Simulation summary

Calculations on ScPb₂ in No. 180 with HSE06 yield an E_form of -0.2 eV per atom. Calculations on Ag₂MnCrSe₄ in No. 160 with r2SCAN yield an E_form of -0.5 eV per atom. With r2SCAN, we obtain for Ca₂MnTiO₆ in No. 14 an E_form of -3.0 eV per atom. Calculations on Rb₂PbBr₄ in No. 61 with r2SCAN+rVV10 yield an E_form of -1.6 eV per atom. Calculations on Zr₁₃Pd₁₀Cu₃Sn₁₃ in No. 1 with r2SCAN yield an E_form of -0.7 eV per atom. Calculations on RuTeS in Pbca with r2SCAN+rVV10 yield an E_form of -0.5 eV per atom. Calculations on GeNb₂Te₄ in No. 14 with r2SCAN+rVV10 yield an E_form of -0.5 eV per atom. Calculations on LaIr2Si2 in I4/mmm with r2SCAN+rVV10 yield an E_form of -1.1 eV per atom. Calculations on La2OSeF2 in P63/m with r2SCAN yield an E_form of -3.8 eV per atom. Calculations on Ta₆SnTe in No. 63 with r2SCAN yield an E_form of 0.0 eV per atom. With r2SCAN+D4, we obtain for VO2(IO3) in P2 an E_form of -1.4 eV per atom. With r2SCAN, we obtain for Fe₇Be₆Al in No. 123 an E_form of -0.1 eV per atom. With r2SCAN+rVV10, we obtain for Tl4Au3Te4 in C2/m an E_form of -0.2 eV per atom. With r2SCAN, we obtain for ZrTaC₂ in No. 166 an E_form of -0.9 eV per atom. With HSE06+D3, we obtain for CsSrSb in No. 129 an E_form of -0.9 eV per atom. With r2SCAN, we obtain for Li₂ZrO₃ in No. 65 an E_form of -3.0 eV per atom. Measurements on Li2ZrO3 (C2/c) find a formation enthalpy of -1757.3 kJ/mol (298 K). With r2SCAN, we obtain for Li3Co4Al5 in P4/mmm an E_form of -0.4 eV per atom. With r2SCAN, we obtain for Mg₃BN₃ in No. 123 an E_form of -1.0 eV per atom. Calculations on LiTi3CN3 in Pm-3m with r2SCAN yield an E_form of -1.4 eV per atom. Calculations on Sr₂B₂O₅ in No. 2 with r2SCAN yield an E_form of -3.0 eV per atom. Calculations on CsHf₈N₁₀ in No. 166 with r2SCAN+rVV10 yield an E_form of -1.8 eV per atom. With r2SCAN, we obtain for 4H-InN an E_form of -0.1 eV per atom. As measured, InN (wurtzite, P63mc) has a formation enthalpy of -19.3 kJ/mol. With r2SCAN, we obtain for Cu₅Re₂O₁₀ in No. 2 an E_form of -1.1 eV per atom. Calculations on ReSi₃P₃ in No. 6 with r2SCAN yield an E_form of -0.1 eV per atom. Calculations on ZnAu₂SiSe₄ in No. 82 with r2SCAN yield an E_form of -0.3 eV per atom. With r2SCAN+rVV10, we obtain for K₃LiCaCl₆ in No. 167 an E_form of -2.4 eV per atom. With r2SCAN, we obtain for MgMnW3N5 in P63mc an E_form of -0.7 eV per atom. Calculations on V₄₈Ga₁₅BC₁₅N in No. 1 with r2SCAN yield an E_form of -0.5 eV per atom. Calculations on Ti₂N₃H₂ in No. 166 with r2SCAN+D4 yield an E_form of -1.2 eV per atom. With r2SCAN, we obtain for K₄Nb₄B₇AsO₂₄ in No. 1 an E_form of -2.6 eV per atom. With optB86b-vdW, we obtain for CuZnTe₂ in No. 160 an E_form of -0.2 eV per atom. With r2SCAN, we obtain for Pd₃Pt₃BBi₂ in No. 189 an E_form of -0.1 eV per atom.